Computed values

MnIn31As31Te (R3m) / r2SCAN+rVV10 / calculated density 5.58 g/cm³ / energy relative to competing phases 6 meV atom⁻¹ / cohesive energy of the solid 3.22 eV atom⁻¹ / DOS at the Fermi level 0.00 per eV per atom
La₄Si₂O₈NF (100) surface (P2₁) / r²SCAN / surface energy γ 0.98 J/m²
sodium protactinium oxide NaPa₃O₈ (R-3m) / r2SCAN+rVV10 / magnetization M 0.00 μ_B/atom
Mg-Pd-Cd compound MgPdCd₂ (P4/mmm) / GGA-PBEsol / calculated density 8.32 g/cm³ / energy relative to competing phases 25 meV atom⁻¹ / DOS at the Fermi level 0.30 per eV per atom
ordered Mg₀.₈Hg₀.₂S (I-4) / HSE / computed bandgap energy 3.42 eV
Cu₂₁Mn₃Si₃O₁₂(PO₄)₅ (P1) / r²SCAN / shear modulus μ 23 GPa / Young's modulus E 62 GPa
zirconium nickel arsenide ZrNiAs (Pnma) / r²SCAN / calculated density 8.13 g/cm³ / energy relative to competing phases 2 meV atom⁻¹ / cohesive energy of the solid 5.36 eV atom⁻¹ / DOS at the Fermi level 0.44 per eV per atom
copper niobium tungsten selenide CuNbW₂Se₆ (P6₃/mcm) / r2SCAN+rVV10 / shear modulus μ 43 GPa / Young's modulus E 110 GPa
tantalum iridium germanide Ta₃Ir₁₂Ge₂ (Amm2), (001) face / r²SCAN / surface energy γ 1.77 J/m²
Cd₂C₂O₃SI₄ (P1) / r²SCAN / formation enthalpy -0.83 eV atom⁻¹
germanium(II) telluride (001) surface (Pnma) / r2SCAN+rVV10 / surface energy γ 0.34 J/m²
rhombohedral erbium oxide fluoride, interstitial Na / the study of a defect (r2SCAN, against HSE06's band edges) / E_form (mid-gap Fermi level, growth conditions favoring the defect) 0.37 eV / Na_i formation energy (EF at midgap, elemental Na reference) 0.37 eV
calcium nitride CaN₉ (I422) / r²SCAN / calculated density 1.43 g/cm³ / energy relative to competing phases 47 meV atom⁻¹ / cohesive energy of the solid 4.68 eV atom⁻¹ / DOS at the Fermi level 0.42 per eV per atom
Ti4NiAg5 (P4/mmm) / r²SCAN / shear modulus μ 46 GPa / Young's modulus E 122 GPa
molybdenum technetium sulfide Mo₁₇TcS₃₆ (Amm2) / HSE06+D3 / energy relative to competing phases 16 meV atom⁻¹
zirconium tantalum carbide ZrTaC₂ (Fd-3m) / r²SCAN / calculated density 10.26 g/cm³ / energy relative to competing phases -18 meV atom⁻¹ / cohesive energy of the solid 8.12 eV atom⁻¹ / DOS at the Fermi level 0.27 per eV per atom
Cs17Pr18AuS36 (P3m1) / HSEsol / calculated density 4.61 g/cm³ / energy relative to competing phases 11 meV atom⁻¹
Mg-Rh-Ga compound Mg₂RhGa (Fm-3m) / r2SCAN+rVV10 / V/N 15.8 Å³/atom
Ti6BN3 (P21/m), (10-3) surface / r²SCAN / E_vac − EF 3.85 eV
Rb5AsSe4 (P21) / HSE06+D3 / computed bandgap energy 2.55 eV
Sc-Mg-Cu compound Sc₄MgCu₃ (Im-3m) / r²SCAN / shear modulus μ 44 GPa / Young's modulus E 112 GPa
CsRbTe₂O₂F₁₀ (P1) / HSE / computed bandgap energy 4.97 eV
nickel beryllium phosphide NiBeP (F-43m) / r²SCAN / calculated density 4.87 g/cm³ / energy relative to competing phases 9 meV atom⁻¹ / cohesive energy of the solid 4.38 eV atom⁻¹ / DOS at the Fermi level 0.32 per eV per atom
Mn4Fe3Ga2 (P-1), (01-1) surface / r²SCAN / E_vac − EF 3.96 eV